Calculations on Cu$_{10}$Hg$_3$Zn$_2$Sn$_5$S$_{20}$ (C2) with HSE06 yield a calculated energy gap including spin-orbit interaction of 0.97 eV, a crystallographic density D$_x$ of 5.14 g/cm3 and an energy above the convex hull of competing phases of 2 meV/atom.

With HSEsol, we obtain for KAg$_{15}$Al$_{16}$Te$_8$Se$_{24}$ (P1) a calculated energy gap including spin-orbit interaction of 2.07 eV, a crystallographic density D$_x$ of 5.07 g/cm3 and an energy above the convex hull of competing phases of 32 meV/atom.

With HSE06, we obtain for Sr8BiAl11O24Se2 (P-4) a calculated energy gap including spin-orbit interaction of 3.57 eV, a crystallographic density D$_x$ of 3.49 g/cm3 and an energy above the convex hull of competing phases of 43 meV/atom.

Calculations on stibnite-type BiSbSe$_3$ (temperature: 300, carriers: electrons, doping: 19) with r2SCAN's bands with HSE06's correction to the gap (with spin-orbit coupling) yield a calculated energy gap including spin-orbit interaction of 1.00 eV.

With r2SCANh, we obtain for Ba16Sn7GeO32 (C2/m) a calculated energy gap including spin-orbit interaction of 4.27 eV, a crystallographic density D$_x$ of 6.65 g/cm3 and an energy above the convex hull of competing phases of 21 meV/atom.

Calculations on Ag$_8$InGa$_7$Se$_8$S$_8$ (P1) with r2SCANh yield a calculated energy gap including spin-orbit interaction of 1.74 eV, a crystallographic density D$_x$ of 5.22 g/cm3 and an energy above the convex hull of competing phases of 8 meV/atom.

Calculations on Zn14AuGaTi16O48 (R3) with HSEsol yield a calculated energy gap including spin-orbit interaction of 3.06 eV, a crystallographic density D$_x$ of 5.62 g/cm3 and an energy above the convex hull of competing phases of 74 meV/atom.

With r2SCANh, we obtain for HgZn$_{15}$Si$_8$O$_{32}$ (P1) a calculated energy gap including spin-orbit interaction of 3.92 eV, a crystallographic density D$_x$ of 4.54 g/cm3 and an energy above the convex hull of competing phases of 25 meV/atom.